formula  symmetry  system  functional  remark  substitutional energy [eV]
anti-bixbyite magnesium nitride  -  Se on the Mg site, 1 in 24  r²SCAN  -  4.68
BiNbO4  P-1  Zn substituting for Bi (6-fold site), 1 in 4  GGA-PBEsol  -  1.57
Mo4Al3  I4/mmm  Pb on the Al site (next to 8 Al and 6 Mo), 1 in 15  r²SCAN  -  2.06
Ag6SiSO8  I41/amd  Na on the Ag site (5-fold site), 1 in 12  N12  doubtful: it includes the strain energy of another functional's geometry  -2.54
epsilon-Fe5Al8  -  Pd on the Fe site (12-fold site), 1 in 10  r²SCAN  -  -0.64
YScO2  R-3m  vanadium on the Sc site, 1 in 7  HSE  doubtful: it includes the strain energy of another functional's geometry  1.47
NbRh  P4/mmm  Li on the Nb site, 1 in 16  MACE-MPA-0 (machine-learned potential)  -  0.55
MgCd2Hg2S5  I-4m2  Sb on the Mg site, 1 in 5  r2SCAN+SOC  doubtful: it includes the strain energy of another functional's geometry  4.67
HfZrTa2Ge2  I4mm  vanadium on the Ta site, 1 in 10  r2SCAN+SOC  doubtful: it includes the strain energy of another functional's geometry  -0.19
MgCd2HgS4  Pm  Ag on the Mg site, 1 in 4  r2SCAN+rVV10  -  4.07
Cd2Zn6S5Te3  P3m1  Al substituting for Zn (site 5 of 6), 1 in 18  r²SCAN  -  0.95
Hf2TaSnS8  P3m1  La substituting for Hf (site 2 of 2), 1 in 8  MS0  doubtful: it includes the strain energy of another functional's geometry  1.81
In2Ga5Sb7  I-4m2  Hg on the Ga site (site 2 of 3), 1 in 10  r2SCAN+D3(BJ)  doubtful: it includes the strain energy of another functional's geometry  1.01
Ca4LuB3O10  Cm  Al on the B site (site 2 of 2), 1 in 6  r2SCAN+D3(BJ)-ATM  -  0.38
WMoS2Te2  Pm  P on the Te site (site 2 of 4), 1 in 8  HSE  doubtful: it includes the strain energy of another functional's geometry  0.74
In4Ga3P3Sb4  P1  Pb on the In site (site 2 of 4), 1 in 8  r2SCAN+rVV10+SOC  doubtful: it includes the strain energy of another functional's geometry  1.22
okayamalite (Ca2B2SiO7)  -  Cl on the O site (next to 2 B), 1 in 28  r2SCAN+rVV10  -  8.98
Fr2ZnTe2  C2/c  Bi on the Te site, 1 in 12  LDA  doubtful: it includes the strain energy of another functional's geometry  2.19
Ba2YMoO6  Fm-3m  Sc on the Y site, 1 in 4  r²SCAN  -  -0.13
NiZn2O4  Imma  Cd on the Zn site (6-fold site), 1 in 8  LDA  doubtful: it includes the strain energy of another functional's geometry  1.85
Ag9Al2Sn  P4/mmm  Ga on the Al site, 1 in 4  MACE-MPA-0 (machine-learned potential)  -  0.14
In4P2AsSb  Cm  Se substituting for As (site 2 of 2), 1 in 4  SG4  doubtful  -0.17
La2Ni2Ga  P4/mbm  Au on the Ni site, 1 in 12  r²SCAN  -  -1.07
Ba2Mg4InGa3  P-4m2  Li on the Mg site (site 2 of 3), 1 in 16  r2SCAN+SOC  -  0.40